Simulation summary

## V_OH defect (one H inside an O vacancy) in a-In-Ga-Zn-O with In:Ga:Zn = 1:1:4
DD-PBE0 results
remark: a learned potential made the glass; not checked against measurements
standard deviation over sites of the reaction energy per H of filling the vacancy from H2 gas (charge 0 when empty and +1 when filled, Fermi level at the conduction band minimum): 0.22 eV
standard deviation over sites of the reaction energy per H of filling the vacancy from H2 gas (charge +2 when empty and +1 when filled, Fermi level at the conduction band minimum): 0.25 eV

## V_OH defect (one H inside an O vacancy) in a-In-Ga-Zn-O with In:Ga:Zn = 2:1:2
HSE06 (relaxed in HSE06) results
remark: a learned potential made the glass; not checked against measurements
standard deviation over sites of the reaction energy per H of filling the vacancy from H2 gas (charge 0 when empty and +1 when filled, Fermi level at the conduction band minimum): 0.24 eV
standard deviation over sites of the reaction energy per H of filling the vacancy from H2 gas (charge +2 when empty and +1 when filled, Fermi level at the conduction band minimum): 0.53 eV

## two H sitting in one O vacancy of amorphous In-Ga-Zn oxide having In:Ga:Zn = 5:1:6
DD-PBE0 results
remark: a learned potential made the glass; not checked against measurements
standard deviation over sites of the reaction energy per H of filling the vacancy from H2 gas (charge 0 when empty and 0 when filled, Fermi level at the conduction band minimum): 0.20 eV
standard deviation over sites of the reaction energy per H of filling the vacancy from H2 gas (charge +2 when empty and 0 when filled, Fermi level at the conduction band minimum): 0.18 eV

## V_O+H complex in a-InGaO with In:Ga = 2:1
r2SCAN results
remark: a learned potential made the glass; not checked against measurements
standard deviation over sites of the reaction energy per H of filling the vacancy from H2 gas (charge 0 when empty and +1 when filled, Fermi level at the conduction band minimum): 0.20 eV
standard deviation over sites of the reaction energy per H of filling the vacancy from H2 gas (charge +2 when empty and +1 when filled, Fermi level at the conduction band minimum): 0.48 eV

## an O vacancy holding two H in amorphous In2O3
DD-PBE0 results
remark: a learned potential made the glass; not checked against measurements
standard deviation over sites of the reaction energy per H of filling the vacancy from H2 gas (charge 0 when empty and 0 when filled, Fermi level at the conduction band minimum): 0.18 eV
standard deviation over sites of the reaction energy per H of filling the vacancy from H2 gas (charge +2 when empty and 0 when filled, Fermi level at the conduction band minimum): 0.25 eV

## an O vacancy holding two H in amorphous Ga-Zn oxide (Ga:Zn = 2:1)
HSE06 results
remark: a learned potential made the glass; not checked against measurements
standard deviation over sites of the reaction energy per H of filling the vacancy from H2 gas (charge 0 when empty and 0 when filled, Fermi level at the conduction band minimum): 0.13 eV
standard deviation over sites of the reaction energy per H of filling the vacancy from H2 gas (charge +2 when empty and 0 when filled, Fermi level at the conduction band minimum): 0.21 eV

## V_OH defect (one H inside an O vacancy) in a-In-Ga-Zn-O with In:Ga:Zn = 5:1:3
HSE06 (relaxed in HSE06) results
remark: a learned potential made the glass; not checked against measurements
standard deviation over sites of the reaction energy per H of filling the vacancy from H2 gas (charge 0 when empty and +1 when filled, Fermi level at the conduction band minimum): 0.32 eV
standard deviation over sites of the reaction energy per H of filling the vacancy from H2 gas (charge +2 when empty and +1 when filled, Fermi level at the conduction band minimum): 0.28 eV

## two H trapped at one O vacancy in amorphous Ga–Zn–O with an Ga:Zn cation ratio of 5:1
HSE06 results
remark: a learned potential made the glass; not checked against measurements
standard deviation over sites of the reaction energy per H of filling the vacancy from H2 gas (charge 0 when empty and 0 when filled, Fermi level at the conduction band minimum): 0.30 eV
standard deviation over sites of the reaction energy per H of filling the vacancy from H2 gas (charge +2 when empty and 0 when filled, Fermi level at the conduction band minimum): 0.31 eV

## V_O–H complex with a single H in a-InGaZnO<sub>4</sub> (quenched at 3 K/ps)
r2SCAN results
remark: a learned potential made the glass; not checked against measurements
standard deviation over sites of the reaction energy per H of filling the vacancy from H2 gas (charge 0 when empty and +1 when filled, Fermi level at the conduction band minimum): 0.36 eV
standard deviation over sites of the reaction energy per H of filling the vacancy from H2 gas (charge +2 when empty and +1 when filled, Fermi level at the conduction band minimum): 0.60 eV

## two H sitting in one O vacancy of amorphous In-Ga-Zn oxide having In:Ga:Zn = 4:2:3
HSE06 (relaxed in HSE06) results
remark: a learned potential made the glass; not checked against measurements
standard deviation over sites of the reaction energy per H of filling the vacancy from H2 gas (charge 0 when empty and 0 when filled, Fermi level at the conduction band minimum): 0.11 eV
standard deviation over sites of the reaction energy per H of filling the vacancy from H2 gas (charge +2 when empty and 0 when filled, Fermi level at the conduction band minimum): 0.17 eV

## V_OH defect (one H inside an O vacancy) in a-In-Ga-Zn-O with In:Ga:Zn = 2:1:1
HISS results
remark: a learned potential made the glass; not checked against measurements
standard deviation over sites of the reaction energy per H of filling the vacancy from H2 gas (charge 0 when empty and +1 when filled, Fermi level at the conduction band minimum): 0.39 eV
standard deviation over sites of the reaction energy per H of filling the vacancy from H2 gas (charge +2 when empty and +1 when filled, Fermi level at the conduction band minimum): 0.43 eV

## two H trapped at one O vacancy in amorphous Ga–Zn–O with an Ga:Zn cation ratio of 1:2
HSE06 results
remark: a learned potential made the glass; not checked against measurements
standard deviation over sites of the reaction energy per H of filling the vacancy from H2 gas (charge 0 when empty and 0 when filled, Fermi level at the conduction band minimum): 0.24 eV
standard deviation over sites of the reaction energy per H of filling the vacancy from H2 gas (charge +2 when empty and 0 when filled, Fermi level at the conduction band minimum): 0.31 eV

## V_OH defect (one H inside an O vacancy) in a-In-Ga-Zn-O with In:Ga:Zn = 4:1:1
HSE06 results
remark: a learned potential made the glass; not checked against measurements
standard deviation over sites of the reaction energy per H of filling the vacancy from H2 gas (charge 0 when empty and +1 when filled, Fermi level at the conduction band minimum): 0.21 eV
standard deviation over sites of the reaction energy per H of filling the vacancy from H2 gas (charge +2 when empty and +1 when filled, Fermi level at the conduction band minimum): 0.47 eV

## two H sitting in one O vacancy of amorphous In-Ga-Zn oxide having In:Ga:Zn = 3:1:1
HSE06 (relaxed in HSE06) results
remark: a learned potential made the glass; not checked against measurements
standard deviation over sites of the reaction energy per H of filling the vacancy from H2 gas (charge 0 when empty and 0 when filled, Fermi level at the conduction band minimum): 0.18 eV

## an O vacancy holding one H in amorphous In-Ga-Zn oxide (In:Ga:Zn = 1:1:2)
HSE06 results
remark: a learned potential made the glass; not checked against measurements
standard deviation over sites of the reaction energy per H of filling the vacancy from H2 gas (charge 0 when empty and +1 when filled, Fermi level at the conduction band minimum): 0.35 eV
standard deviation over sites of the reaction energy per H of filling the vacancy from H2 gas (charge +2 when empty and +1 when filled, Fermi level at the conduction band minimum): 0.48 eV

## V_O+H complex in a-InZnO with In:Zn = 1:5
HSE06 (relaxed in HSE06) results
remark: a learned potential made the glass; not checked against measurements
standard deviation over sites of the reaction energy per H of filling the vacancy from H2 gas (charge 0 when empty and +1 when filled, Fermi level at the conduction band minimum): 0.32 eV
standard deviation over sites of the reaction energy per H of filling the vacancy from H2 gas (charge +2 when empty and +1 when filled, Fermi level at the conduction band minimum): 0.44 eV

## V_O+H complex in a-InZnO with In:Zn = 1:2
HSE06 (relaxed in HSE06) results
remark: a learned potential made the glass; not checked against measurements
standard deviation over sites of the reaction energy per H of filling the vacancy from H2 gas (charge 0 when empty and +1 when filled, Fermi level at the conduction band minimum): 0.35 eV
standard deviation over sites of the reaction energy per H of filling the vacancy from H2 gas (charge +2 when empty and +1 when filled, Fermi level at the conduction band minimum): 0.42 eV

## two H sitting in one O vacancy of amorphous In-Ga-Zn oxide having In:Ga:Zn = 1:3:6
DD-PBE0 results
remark: a learned potential made the glass; not checked against measurements
standard deviation over sites of the reaction energy per H of filling the vacancy from H2 gas (charge 0 when empty and 0 when filled, Fermi level at the conduction band minimum): 0.25 eV
standard deviation over sites of the reaction energy per H of filling the vacancy from H2 gas (charge +2 when empty and 0 when filled, Fermi level at the conduction band minimum): 0.28 eV

## V_O+H complex in a-InZnO with In:Zn = 5:1
r2SCAN results
remark: a learned potential made the glass; not checked against measurements
standard deviation over sites of the reaction energy per H of filling the vacancy from H2 gas (charge +2 when empty and +1 when filled, Fermi level at the conduction band minimum): 0.51 eV
standard deviation over sites of the reaction energy per H of filling the vacancy from H2 gas (charge 0 when empty and +1 when filled, Fermi level at the conduction band minimum): 0.58 eV

## an O vacancy holding one H in amorphous In-Ga-Zn oxide (In:Ga:Zn = 3:1:2)
r2SCAN results
remark: a learned potential made the glass; not checked against measurements
standard deviation over sites of the reaction energy per H of filling the vacancy from H2 gas (charge 0 when empty and +1 when filled, Fermi level at the conduction band minimum): 0.46 eV
standard deviation over sites of the reaction energy per H of filling the vacancy from H2 gas (charge +2 when empty and +1 when filled, Fermi level at the conduction band minimum): 0.41 eV

## hydrogen-occupied oxygen vacancy (one H) in amorphous Ga<sub>2</sub>O<sub>3</sub>
HISS results
remark: a learned potential made the glass; not checked against measurements
standard deviation over sites of the reaction energy per H of filling the vacancy from H2 gas (charge 0 when empty and +1 when filled, Fermi level at the conduction band minimum): 0.40 eV
standard deviation over sites of the reaction energy per H of filling the vacancy from H2 gas (charge +2 when empty and +1 when filled, Fermi level at the conduction band minimum): 0.51 eV

## two H sitting in one O vacancy of amorphous In-Ga-Zn oxide having In:Ga:Zn = 1:4:1
DD-PBE0 results
remark: a learned potential made the glass; not checked against measurements
standard deviation over sites of the reaction energy per H of filling the vacancy from H2 gas (charge 0 when empty and 0 when filled, Fermi level at the conduction band minimum): 0.25 eV
standard deviation over sites of the reaction energy per H of filling the vacancy from H2 gas (charge +2 when empty and 0 when filled, Fermi level at the conduction band minimum): 0.23 eV

## two H trapped at one O vacancy in amorphous In–Ga–O with an In:Ga cation ratio of 1:5
DD-PBE0 results
remark: a learned potential made the glass; not checked against measurements
standard deviation over sites of the reaction energy per H of filling the vacancy from H2 gas (charge 0 when empty and 0 when filled, Fermi level at the conduction band minimum): 0.09 eV
standard deviation over sites of the reaction energy per H of filling the vacancy from H2 gas (charge +2 when empty and 0 when filled, Fermi level at the conduction band minimum): 0.41 eV

## an O vacancy holding two H in amorphous In-Zn oxide (In:Zn = 2:1)
HSE06 (relaxed in HSE06) results
remark: a learned potential made the glass; not checked against measurements
standard deviation over sites of the reaction energy per H of filling the vacancy from H2 gas (charge 0 when empty and 0 when filled, Fermi level at the conduction band minimum): 0.17 eV

## two H sitting in one O vacancy of amorphous In-Ga-Zn oxide having In:Ga:Zn = 3:2:1
HSE06 results
remark: a learned potential made the glass; not checked against measurements
standard deviation over sites of the reaction energy per H of filling the vacancy from H2 gas (charge 0 when empty and 0 when filled, Fermi level at the conduction band minimum): 0.24 eV
standard deviation over sites of the reaction energy per H of filling the vacancy from H2 gas (charge +2 when empty and 0 when filled, Fermi level at the conduction band minimum): 0.28 eV

## V_OH defect (one H inside an O vacancy) in a-In-Ga-Zn-O with In:Ga:Zn = 1:3:2
HISS results
remark: a learned potential made the glass; not checked against measurements
standard deviation over sites of the reaction energy per H of filling the vacancy from H2 gas (charge 0 when empty and +1 when filled, Fermi level at the conduction band minimum): 0.56 eV
standard deviation over sites of the reaction energy per H of filling the vacancy from H2 gas (charge +2 when empty and +1 when filled, Fermi level at the conduction band minimum): 0.62 eV